Compound; Case; Functional; Shortest bond from adsorbate H to surface W [Å]; Largest change in C-H bond length on adsorption [Å]; Largest change in C-N bond length on adsorption [Å]; Largest change in Si-N bond length on adsorption [Å]
trimethyl(pyrrolidino)silane adsorbed on W(110), with half a layer of O in threefold hollows (2×1); intact molecule, surface coverage 0.88 nm^-2; r2SCAN+rVV10; 2.15; 0.089; -0.063; 0.025